[DFT (r2SCAN)] ORb (Immm, no. 71), (010) surface plane, 11.9 Å thick: surface energy σ = 0.30 J m⁻²
[DFT (r2SCAN)] CsCl-type LiPb, (110) surface plane, 7.6 Å thick (remark: doubtful: it includes the strain energy of another functional's geometry): surface energy σ = 0.49 J m⁻²